PBEsol predicts that monoclinic Br2CdClNa (P21/m) (remark: doubtful) has a hole mass (harmonic mean over directions) of 1.006 m_e.

PBEsol predicts that tetragonal AgAsN2 (I-42d) (remark: doubtful: the gap is so narrow that the bands may be inverted) has a hole mass (harmonic mean over directions) of 1.230 m_e.

PBEsol predicts that triclinic CdGa2S3Se (P1) has a hole mass (harmonic mean over directions) of 0.422 m_e.

r2SCAN gives Sr2Pb2Ge2Sb3As (Cm) a hole mass (harmonic mean over directions) of 0.399 m_e, a highest zone-centre vibration of the computed cell of 174.7 cm⁻¹ and an energy of mixing from Sr2Ge4Sb3As and Sr2Pb4Sb3As in the Cm structure of 27.93 meV/atom.

r2SCAN predicts that monoclinic Au2GeS2Se2Zn (C2) has a hole mass (harmonic mean over directions) of 0.316 m_e.

r2SCAN gives rhombohedral AlCd2In3O8 (R-3m) (remark: doubtful) a hole mass (harmonic mean over directions) of 1.483 m_e.

r2SCAN+D3(BJ) predicts that monoclinic Au2CuFrS2 (C2/m) has a hole mass (harmonic mean over directions) of 0.549 m_e.

rVV10 gives triclinic Br3Cl2ISc2 (P1) a hole mass (harmonic mean over directions) of 1.182 m_e, a shear modulus (Hill average) of 7.25 GPa, a Young's modulus (Hill average) of 18.70 GPa, a highest zone-centre vibration of the computed cell of 305.0 cm⁻¹, an energy of mixing from ScClI2 and ScClBr2 in the C2/m structure of 3.865 meV/atom and a Poisson's ratio (Hill average) of 0.289.

LDA gives tetragonal N4SiSnZn2 (I-4) a hole mass (harmonic mean over directions) of 1.152 m_e, a shear modulus (Hill average) of 96.75 GPa, a Young's modulus (Hill average) of 247.3 GPa, an elastic constant C11 of 262.4 GPa and an elastic constant C12 of 141.8 GPa.

PBEsol gives tetragonal GeO4Ti (I-4m2) ((001) plane strained biaxially by -1.2%) a hole mass (harmonic mean over directions) of 1.918 m_e, an energy relative to the unstrained cell of 2.976 meV/atom and a mean in-plane stress, positive in tension of -3.646 GPa.

PBEsol gives Be4SO3 (P-43m) (remark: doubtful) a hole mass (harmonic mean over directions) of 0.671 m_e.

TASK gives tetragonal CaN2Sn (P4/nmm) (remark: doubtful) a hole mass (harmonic mean over directions) of 0.653 m_e.

r2SCAN+D3(BJ) gives monoclinic AlIn4P2Sb3 (Cm) a hole mass (harmonic mean over directions) of 0.113 m_e and an energy of mixing from In4AlSb5 and In4AlP5 in the Imm2 structure of 35.26 meV/atom.

r2SCAN gives tetragonal AsBeCs (P4/nmm) a hole mass (harmonic mean over directions) of 0.287 m_e and an energy relative to the C2/m structure of 165.4 meV/atom.

BLYP gives trigonal Ba3Hf2O9Sn (P-3m1) a hole mass (harmonic mean over directions) of 1.205 m_e.

PBEsol gives triclinic AlF4Hg2In (P1) a hole mass (harmonic mean over directions) of 0.147 m_e, a shear modulus (Hill average) of 2.57 GPa, a Young's modulus (Hill average) of 6.98 GPa, a Poisson's ratio (Hill average) of 0.355 and a longitudinal speed of sound in a polycrystal of 1.425 km/s.

LDA gives rhombohedral Ge2HfN8Si3 (R-3m) a hole mass (harmonic mean over directions) of 0.522 m_e.

SCAN+rVV10 gives monoclinic H2K2Te (C2/c) (remark: doubtful) a hole mass (harmonic mean over directions) of 3.772 m_e.

r2SCAN+D3(BJ)-ATM gives monoclinic Ge2O8SnZn2 (C2/m) (remark: doubtful) a hole mass (harmonic mean over directions) of 1.498 m_e.

r2SCAN predicts that trigonal Al6GaInN8 (P3m1) has a hole mass (harmonic mean over directions) of 0.818 m_e.

r2SCAN+D3(BJ)-ATM gives tetragonal Ag3Cs4CuPo4 (I-42m) (remark: doubtful) a hole mass (harmonic mean over directions) of 0.495 m_e.

TASK gives triclinic AgCdO3SV (P1) a hole mass (harmonic mean over directions) of 1.609 m_e.

PBEsol gives monoclinic AgS2Y (C2/m) a hole mass (harmonic mean over directions) of 0.435 m_e, a shear modulus (Hill average) of 22.68 GPa, a Young's modulus (Hill average) of 60.17 GPa, a Poisson's ratio (Hill average) of 0.327, a longitudinal speed of sound in a polycrystal of 4.256 km/s and a transverse speed of sound in a polycrystal of 2.159 km/s.

HLE16 predicts that Mg2AgGaS4 (I-42m) has a hole mass (harmonic mean over directions) of 2.804 m_e.